[PET-OMAD-S (machine-learned potential)] trigonal ordered Sn0.25Si1.25Ge0.5C [P3m1], +1% equibiaxial strain in (10-10): E_strain = 2.223 meV atom⁻¹, average in-plane normal stress (+ tensile, − compressive) = 2.399 GPa
[PBE+U] Li2ZnOSe [P4/mmm], +1.2% uniaxial strain along [100]: E_strain = 0.569 meV atom⁻¹, uniaxial stress σ (positive in tension) = 1.164 GPa
[Tersoff (force field)] Ge3Si2 [R3m], +1.5% biaxial strain in the (100) plane: E_strain = 5.777 meV atom⁻¹, average in-plane normal stress (+ tensile, − compressive) = 2.766 GPa
[r2SCAN] tetragonal ordered Sr0.5Ba0.5ZrO3 [P4/mmm], uniaxial [100] strain of -0.75%: E_strain = 0.863 meV atom⁻¹, uniaxial stress σ (positive in tension) = -2.323 GPa
[RPBE] monoclinic ordered Mg0.25Zn0.75S [Pm], uniaxial [010] strain of +1.2%: E_strain = 0.645 meV atom⁻¹, uniaxial stress σ (positive in tension) = 0.716 GPa
[MACE-MPA-0 (machine-learned potential)] trigonal ordered Cd0.25Zn0.75O [P3m1], -1.5% equibiaxial strain in (0001): E_strain = 3.212 meV atom⁻¹, average in-plane normal stress (+ tensile, − compressive) = -2.598 GPa
[LDA] ZrAsBr, two-dimensional structure, uniaxial strain of +1.2% in the sheet plane, transverse to the shortest primitive vector: E_strain = 0.921 meV atom⁻¹, uniaxial stress as force per unit width (positive for tension) = 0.647 N/m
[rigid-ion Morse (force field)] SnSiGe2O8 [P2/m], +2.25% shear strain between [001] and [010]: E_strain = 2.132 meV atom⁻¹, shear stress τ = 3.128 GPa
[MACE-MPA-0 (machine-learned potential)] ordered W0.5Mo0.5O3, two-dimensional structure, +1.5% uniaxial strain along the shortest lattice vector, other dimensions fixed: E_strain = 2.094 meV atom⁻¹, uniaxial stress as force per unit width (positive for tension) = 2.477 N/m
[MACE-MPA-0 (machine-learned potential)] rhombohedral ordered Mg0.5Zn0.5O [R3m], under biaxial strain of +1.5% in the (0001) plane, other dimensions fixed: E_strain = 4.901 meV atom⁻¹, average in-plane normal stress (+ tensile, − compressive) = 4.086 GPa
[PBEsol] Lu2Si2O7 [Fd-3m], +1% uniaxial strain along [110], other dimensions held: E_strain = 1.117 meV atom⁻¹, uniaxial stress σ (positive in tension) = 4.216 GPa
[SevenNet-0 (machine-learned potential)] orthorhombic Pt3NiSi4 [Cmc21], -3% equibiaxial strain in (001): E_strain = 12.66 meV atom⁻¹, average in-plane normal stress (+ tensile, − compressive) = -4.712 GPa
[r2SCAN] orthorhombic WO3 [Cmcm], uniaxial [100] strain of -2%: E_strain = 3.137 meV atom⁻¹, uniaxial stress σ (positive in tension) = -3.394 GPa
[PET-OMat-S (machine-learned potential)] rhombohedral PbCdTe2 [R-3m], under biaxial strain of +1% in the (0001) plane, other dimensions fixed: E_strain = 1.832 meV atom⁻¹, average in-plane normal stress (+ tensile, − compressive) = 0.902 GPa
[PBEsol] trigonal SnSi5Ge6 [P3m1], +3% equibiaxial strain in (0001): E_strain = 20.48 meV atom⁻¹, average in-plane normal stress (+ tensile, − compressive) = 4.708 GPa
[PET-OMat-S (machine-learned potential)] Fe2Co3Pt3 [P-4m2], +4.5% shear strain between [001] and [100]: E_strain = 11.76 meV atom⁻¹, shear stress τ = 6.529 GPa